RPBE//rev-vdW-DF2 gives adsorbed BH2Cl on Rh(100) (remark: the same calculation in rev-vdW-DF2 missed its lab check; some starts fell apart, so it may be short-lived) a binding energy to the surface (negative if bound) of -1.29 eV and a formation energy taking BH3(g), HCl(g) and H2(g) as reference states of -2.17 eV.
r2SCAN+rVV10//rev-vdW-DF2 predicts that Ru(dmbd)(CO)3 adsorbed on Al-terminated RuAl(100) precovered with 22.3 Ru per nm² (1.61 nm² cell, dmbd: 2,3-dimethylbutadiene) (remark: the same calculation in rev-vdW-DF2 missed its lab check on clean surfaces; may include the slab's own magnetism; an adsorbed state may be short-lived; it may split as it lands; the search may have missed a lower arrangement of the layer) has a binding energy to the surface (negative if bound) of -5.49 eV.
rev-vdW-DF2 gives chd adsorbed on Mo(110) precovered with 10.7 F per nm² (1.12 nm² cell, chd: 1,3-cyclohexadiene) (remark: this method missed its lab check on clean surfaces; the layer rearranges into a higher form than its reference, and a lower one may exist; the layer has a lower arrangement that the search missed) a binding energy to the surface (negative if bound) of -2.22 eV and a ΔE_ads relative to the clean surface (positive = weaker adsorption) of 0.45 eV.
r2SCAN+rVV10//rev-vdW-DF2 predicts that SiHCl3(ads) on (Ni,Si)-terminated NiSi(111) with Cl preadsorbed at 6.9 nm⁻² (1.16 nm² surface supercell) (remark: the same calculation in rev-vdW-DF2 missed its lab check on clean surfaces) has a binding energy to the surface (negative if bound) of -0.40 eV and a ΔE_ads relative to the clean surface (positive = weaker adsorption) of 0.03 eV.
rev-vdW-DF2//r2SCAN+rVV10 gives EtSH adsorbed on bare 4H-SiC(11-20) (molecular adsorption, coverage 0.93 nm⁻²) (remark: the same calculation in r2SCAN+rVV10 missed its lab check; at best metastable, as a reacted form is lower in r2SCAN+rVV10) a ΔE_ads (negative means binding) of -1.46 eV.
rev-vdW-DF2//r2SCAN+rVV10 gives HfCp(NMe2)3 adsorbed on Ge(100)-(2×1), with one OH and one H on each dimer, and every OH on the same side of the row (coverage 0.78 per nm², intact) (remark: not checked against measurements; partly dissociated, with a bond stretched by over 18%; at best metastable, as a reacted form is lower in r2SCAN+rVV10) a ΔE_ads (negative means binding) of -0.82 eV.
optB88-vdW//rev-vdW-DF2 predicts that H2(ads) on CO-precovered Ru(0001) with a CO areal density of 5.9 × 10^14 cm⁻² (1.02 nm² surface supercell) (remark: the same calculation in rev-vdW-DF2 missed its lab check on clean surfaces) has a binding energy to the surface (negative if bound) of -0.38 eV.
RPBE-D3//r2SCAN+rVV10 predicts that HfCp(NMe2)3 adsorbed on GaN(0001), with OH on three in four of the top Ga atoms and H2O on the rest (molecular adsorption, coverage 0.95 nm⁻²) (remark: not checked against measurements; the slab has an unscreened polarization field; the surface is metastable, as it has a lower form) has a ΔE_ads (negative means binding) of -0.70 eV.
r2SCAN+rVV10//rev-vdW-DF2 predicts that CH3OH(ads) on CO-precovered Ir(111) with a CO areal density of 3.9 × 10^14 cm⁻² (1.03 nm² surface supercell) (remark: the same calculation in rev-vdW-DF2 missed its lab check on clean surfaces) has a binding energy to the surface (negative if bound) of -0.81 eV and a ΔE_ads relative to the clean surface (positive = weaker adsorption) of 0.09 eV.
rev-vdW-DF2//r2SCAN+rVV10 gives the BF3 + clean bixbyite In2O3(111) system (molecular adsorption, coverage 0.56 nm⁻²) (remark: not checked against measurements) a ΔE_ads (negative means binding) of -1.65 eV.